DFT results

Task: estimate the rev-vdW-DF2//r²SCAN+rVV10 result for the reaction H2O(g) → OH* + H* (dissociative adsorption) at the two atoms of one dimer (bare Ge and bare Ge) on hydrogen-passivated (2×1) reconstruction of the germanium (001) surface, outside the reaction site (surface supercell of 2.56 nm²) (remark: not checked against measurements).
Answer: adsorption energy before reaction (negative if bound) -0.48 eV and product energy referenced to the separated reactants -1.02 eV

Q: What does LDA give for monoclinic P21/c Hf0.5Zr0.5O2 with 3.12% cation-site Zn doping and 1.56% of O sites vacant for charge compensation (stress-free, Zr16Hf15ZnO63 SQS supercell, one configuration) (remark: not checked against measurements)?
A: The calculated band gap (counting any defect levels) is 3.70 eV.